Calculated properties

crystal; symmetry; theory; result
La5S6; C2/m; r2SCAN+rVV10; worst-axis ρ0λ 27.2 ×10⁻¹⁶ Ω m²
Pd8Ga2S; C2/m; DFT (r2SCAN); worst-axis ρ0λ 27.7 ×10⁻¹⁶ Ω m²
CaY3Mn4Si4; P4mm; DFT (r2SCAN); worst-axis ρ0λ 98.2 ×10⁻¹⁶ Ω m²
Ta4W3Cr; P4/mmm; DFT (r2SCAN); "worst-axis ρ0λ 11.1 ×10⁻¹⁶ Ω m²; degree of transport spin polarisation -1 %"
Sr3Rh4Zn2; C2/m; DFT (r2SCAN); "worst-axis ρ0λ 62.9 ×10⁻¹⁶ Ω m²; degree of transport spin polarisation -6 %"
Y2FeIr3P4; P-4m2; DFT (r2SCAN); worst-axis ρ0λ 71.2 ×10⁻¹⁶ Ω m²
Pt5Cu2Ge; Pbam; DFT (r2SCAN); worst-axis ρ0λ 13.4 ×10⁻¹⁶ Ω m²
Ti6C4Sb; Cmcm; DFT (r2SCAN); worst-axis ρ0λ 47.8 ×10⁻¹⁶ Ω m²
Zr5In4Ga; P4/mmm; DFT (r2SCAN); worst-axis ρ0λ 54.6 ×10⁻¹⁶ Ω m²
MgFe6Ga6; Immm; DFT (r2SCAN); worst-axis ρ0λ 28.7 ×10⁻¹⁶ Ω m²
La3Pt4Si4; Immm; DFT (r2SCAN); worst-axis ρ0λ 26.2 ×10⁻¹⁶ Ω m²
GaCr2O6; P4_2/mnm; r2SCAN+U; "worst-axis ρ0λ 45.9 ×10⁻¹⁶ Ω m²; degree of transport spin polarisation 100 %"
Sc3RuB7; Cmcm; DFT (r2SCAN); worst-axis ρ0λ 42.9 ×10⁻¹⁶ Ω m²
SrCaN; R3m; r2SCAN+rVV10; worst-axis ρ0λ 292 ×10⁻¹⁶ Ω m²
Ca2Pd2Cu; Immm; DFT (r2SCAN); worst-axis ρ0λ 21.0 ×10⁻¹⁶ Ω m²
CaYTe2; R-3m; r2SCAN+rVV10; worst-axis ρ0λ 29.3 ×10⁻¹⁶ Ω m²